Calculated properties

LAK + defect scattering theory gives a pair made of a missing aluminum atom and an oxygen interstitial defect in zirconium trialuminide (Al$_3$Zr) (No. 221) (remark: not checked against measurements; probably only metastable against splitting into two defects) a residual resistivity in the dilute limit of 15.2 μΩ cm per at.%. r2SCAN + defect scattering theory gives the rearranged defect that began as Cl on Al's site in LiAl (Fd-3m) (remark: not checked against measurements; a host atom left its site as it relaxed) a residual resistivity in the dilute limit of 146 μΩ cm per at.%. PBEsol + defect scattering theory gives interstitial C next to a vacancy of Al in Al2Ti (Cmmm) (vacancy on the 2d Al site, in a hole beside the vacant site, with the a axis shorter than b) (remark: not checked against measurements; probably only metastable against splitting into two defects) a residual resistivity in the dilute limit (averaged over directions) of 16.4 μΩ cm per at.%. LAK + defect scattering theory predicts that a pair made of a missing lutetium atom and a carbon interstitial defect in Al$_2$Lu (No. 227) (remark: not checked against measurements; a host atom left its site as it relaxed) has a residual resistivity in the dilute limit of 55.0 μΩ cm per at.%. RPBE + defect scattering theory gives interstitial V next to a vacancy of Co in CoSi2 (Fm-3m) (in a hole beside the vacant site) (remark: not checked against measurements) a residual resistivity in the dilute limit of 20.6 μΩ cm per at.%. RPBE + defect scattering theory predicts that a pair made of a missing aluminum atom and a nitrogen interstitial defect in Pd$_2$Al$_3$ (No. 164) (vacancy on the 2d Al site, in a hole beside the vacant site) (remark: not checked against measurements; another form may be the real one; only metastable, as the same atoms are lower as a pair; another form has nearly the same energy) has a residual resistivity in the dilute limit (averaged over directions) of 34.8 μΩ cm per at.%. PBEsol + defect scattering theory predicts that P on Si's site near Si on V's site in vanadium disilicide (VSi$_2$) (No. 180) (remark: not checked against measurements; only the initial slope, as a whole at.% may add far less) has a residual resistivity in the dilute limit (averaged over directions) of 61.3 μΩ cm per at.%. LAK + defect scattering theory predicts that interstitial O next to a vacancy of Ni in Al3Ni (Pnma) (remark: not checked against measurements) has a residual resistivity in the dilute limit (averaged over directions) of 40.1 μΩ cm per at.%. r2SCAN + defect scattering theory gives off-center Cl on the Pt site in platinum silicide (Pnma) (remark: not checked against measurements; the crystal distorts easily, so it may depend on the cell; another form may be the real one) a residual resistivity in the dilute limit (averaged over directions) of 62.2 μΩ cm per at.%. RPBE + defect scattering theory gives interstitial O next to a vacancy of Zr in Zr3Al (Pm-3m) (remark: not checked against measurements) a residual resistivity in the dilute limit of 46.2 μΩ cm per at.%. RPBE + defect scattering theory predicts that off-center Cl on the Al site in Al-Re compound Al6Re (Cmcm, No. 63) (Al 8e site) (remark: not checked against measurements; only the initial slope, as a whole at.% may add far less) has a residual resistivity in the dilute limit (averaged over directions) of 70.2 μΩ cm per at.%. r2SCAN + defect scattering theory gives an added Mo atom in pentamolybdenum trisilicide (Mo$_5$Si$_3$) (No. 140) (occupying a Si site after displacing its Si atom) (remark: not checked against measurements; less reliable, as a host atom has left its site) a residual resistivity in the dilute limit (averaged over directions) of 113 μΩ cm per at.%, a residual resistivity in the dilute limit (along a) of 104 μΩ cm per at.% and a residual resistivity in the dilute limit (along c) of 132 μΩ cm per at.%. LAK + defect scattering theory predicts that an added Si atom in trinickel silicide (Ni$_3$Si) (No. 221) (occupying a Ni site after displacing its Ni atom) (remark: not checked against measurements; less reliable, as a host atom has left its site) has a residual resistivity in the dilute limit of 99.5 μΩ cm per at.%. LAK + defect scattering theory gives P on Si's site near Si on Ni's site in nickel disilicide (NiSi$_2$) (No. 225) (remark: not checked against measurements; the real crystal may never be dilute in its defects) a residual resistivity in the dilute limit of 22.6 μΩ cm per at.%. RPBE + defect scattering theory predicts that an added Si atom in Ni$_2$Al$_3$ (No. 164) (occupying an Al site after displacing its Al atom) (remark: not checked against measurements; less reliable, as a host atom has left its site) has a residual resistivity in the dilute limit (averaged over directions) of 6.86 μΩ cm per at.%. r2SCAN + defect scattering theory predicts that a pair made of a missing aluminum atom and a nitrogen interstitial defect in platinum dialuminide (PtAl$_2$) (No. 225) (remark: not checked against measurements; only metastable, as the same atoms are lower as a pair) has a residual resistivity in the dilute limit of 17.2 μΩ cm per at.%. RPBE + defect scattering theory predicts that a pair made of a missing aluminum atom and a carbon interstitial defect in Zr$_4$Al$_3$ (No. 191) (in a hole beside the vacant site) (remark: not checked against measurements) has a residual resistivity in the dilute limit (averaged over directions) of 54.1 μΩ cm per at.%. r2SCAN + defect scattering theory gives O at a vacancy of Au near Au on Al's site in AuAl (No. 11) (replacing one 2e Al atom whose nearest neighbor is Au at 2.61 Å, cell with β = 92°) (remark: not checked against measurements; less reliable, as a host atom has left its site; may depend on the cell's size) a residual resistivity in the dilute limit (averaged over directions) of 30.4 μΩ cm per at.%, a residual resistivity in the dilute limit (along a) of 44.8 μΩ cm per at.%, a residual resistivity in the dilute limit (along b) of 28.2 μΩ cm per at.% and a residual resistivity in the dilute limit (along c) of 18.2 μΩ cm per at.%. PBEsol + defect scattering theory predicts that an added Al atom in CuAl2 (I4/mcm) (having taken the site of one Cu, which it pushed off) (remark: not checked against measurements; less reliable, as a host atom has left its site) has a residual resistivity in the dilute limit (averaged over directions) of 4.68 μΩ cm per at.%. r2SCAN + defect scattering theory gives a pair made of a missing aluminum atom and an oxygen interstitial defect in Al$_3$Y (No. 194) (in a hole beside the vacant site) (remark: not checked against measurements) a residual resistivity in the dilute limit (averaged over directions) of 64.0 μΩ cm per at.%, a residual resistivity in the dilute limit (along a) of 84.4 μΩ cm per at.% and a residual resistivity in the dilute limit (along c) of 23.4 μΩ cm per at.%. r2SCAN + defect scattering theory gives a pair made of a missing nickel atom and a nitrogen interstitial defect in Ni$_5$Al$_3$ (No. 65) (Ni vacancy at Wyckoff 2a, a < b setting) (remark: not checked against measurements) a residual resistivity in the dilute limit (averaged over directions) of 38.4 μΩ cm per at.%, a residual resistivity in the dilute limit (along a) of 28.4 μΩ cm per at.%, a residual resistivity in the dilute limit (along b) of 50.6 μΩ cm per at.% and a residual resistivity in the dilute limit (along c) of 36.2 μΩ cm per at.%. r2SCAN + defect scattering theory gives a pair made of a missing aluminum atom and a nitrogen interstitial defect in titanium trialuminide (Al$_3$Ti) (No. 139) (V_Al on the 2b site, D0₂₂ type) (remark: not checked against measurements) a residual resistivity in the dilute limit (averaged over directions) of 16.1 μΩ cm per at.%, a residual resistivity in the dilute limit (along a) of 12.6 μΩ cm per at.% and a residual resistivity in the dilute limit (along c) of 23.2 μΩ cm per at.%.